Simulation summary

r2SCAN-D4/SMD//B3LYP-D4 gives the aqueous oxidation of the Si-Si bond of SiH2(OH)-SiH2PH2 (a cluster model of phosphorus-doped silicon) by H2O2 (3 additional explicit water molecules, 1 M etchant, stepwise oxidation) (remark: this method missed its lab check; in ωB97M-V/SMD it lies below a neighboring minimum, so is no barrier from that side) a Gibbs energy of the first transition state relative to the separated reactants (Si-O forms and H transfer, 25 °C) of 58.9 kJ/mol.

rev-vdW-DF2 on r2SCAN+rVV10 geometries gives the reaction Si-O + H2O → Si-OH + H-O of one molecule with one Si-O bond in carbon-bridged OSG (SiCOH) with bridging CH2:O = 1:3 (model Si32C16O48H32) (attack at the Si of one SiO4 unit, 1.63 Å bond taken as typical, leaving O shared by 2 Si with a bridging angle of 144°) (remark: barely checked against measurements; the glass is a bond-switching model; probably about 0.2 eV too low, to judge by coupled cluster on molecules) a transition-state energy (relative to the free gas and the empty glass) of 1.41 eV and an activation barrier (from the molecule's lowest state beside the bond) of 1.80 eV.

CCSD(T)//ωB97X-D3(BJ) gives the OH⁺ + Ir + 2e⁻ fragmentation channel of gas-phase Ir(OH) under electron ionization (remark: not checked against measurements) a thermochemical threshold energy at 0 K of 16.28 eV.

ωB97X-D3(BJ) predicts that the homogeneous gas reaction Al(CH3)2Cl + H → Al(CH3)2 + HCl (abstraction by H) has a Hirshfeld charge on the Al in the first product of 0.37 e, a H-Cl distance (new bond in the second product) of 1.28 Å and a H-Cl Mayer bond order (new bond in the second product) of 0.99.

HSE06-D3//r2SCAN+rVV10 gives SiMe3(OEt) adsorbed on Si(100)-(2×1), with one OH and one H on each dimer, and every OH on the same side of the row (not dissociated, surface concentration 0.85E14 cm-2) (remark: not checked against measurements) an adsorption energy (negative if bound) of -0.77 eV.

LAK on r2SCAN geometries gives interstitial H (charge 0; as H on metal; nearest metals Zn at 1.7 Å, In at 2.2 Å, Ga at 2.7 Å, Ga at 3.1 Å and Ga at 3.2 Å) in amorphous InGaZnO4 (remark: not checked against measurements; a learned potential made the glass; the structure isn't a minimum in HSE06; this form is never the stable one in HSE06) a standard deviation of the whole ESR pattern from In, Ga and H hyperfine splittings of 17.9 mT, a standard deviation of the whole ESR pattern from In, Ga and H hyperfine splittings (without the nucleus that adds most) of 13.1 mT and a participation ratio of the spin (as a share of a cell of about 170 atoms) of 0.056.

ωB97X-D3(BJ) predicts that gaseous ZrCl4(NH3)⁻ (doublet, anion of: amminetetrachlorozirconium) has a highest Hirshfeld spin population on one Cl atom of 0.06 and a Hirshfeld spin population on the ammine ligand of 0.04.

optB88-vdW//rev-vdW-DF2 gives the reaction N2H4* + Br* → NH2NH* + HBr* on Mo(110) precovered with 3.6 Br per nm² (1.12 nm² cell) (remark: not checked against measurements) a reaction energy (each species adsorbed separately) of 1.33 eV.

r2SCAN-D4//ωB97X-D3(BJ) predicts that gaseous TiCl(OMe)2⁻ (triplet, anion of: chlorodimethoxotitanium) (remark: the singlet is spin-contaminated, so the true gap may differ much; a ground state's spin is unsure) has an electronic energy of the singlet relative to the triplet of 0.03 eV.

optB88-vdW//r2SCAN+rVV10 predicts that the reaction [C5H7O2]* + WCl5 → Cl* + [C5H7O2]WCl4 at a full inhibitor layer of acetylacetone (enol) (bound by Hacac + OH* → C5H7O2* + H2O; 3.6 per nm²) on amorphous Al2O3 with 7.2 OH per nm² (1.11 nm² cell) (remark: not checked against measurements; one patch of a glass that a learned potential made; the slab has a lower form) has a reaction energy (from the separated reactants to the separated products) of -0.27 eV.

ωB97X-D3(BJ) predicts that the gas-phase oxidative addition Co(CO)3 + SiH2Cl2 → Co(SiH2Cl)Cl(CO)3 has a reaction entropy at 298 K and 1 bar of -161.9 J/(mol K) and a zero-point contribution to the reaction enthalpy of 4.1 kJ/mol.

B2GP-PLYP-D3(BJ)//ωB97X-D3(BJ) gives the gas-phase ion-pair formation e⁻ + W(CO)4 → W(CO)3⁻ + CO⁺ + e⁻ (remark: not checked against measurements) a thermochemical threshold energy at 0 K of 14.16 eV.